Simulation summary

vdW-DF-cx gives NbMoF6 (space group P4/mmm, #123) a mean density of states in a window of roughly ±0.2 eV centred on E_F of 0.687 states/eV per atom, a near-E_F spin polarization of 12.00 % and a maximum local spin moment of 1.982 μB.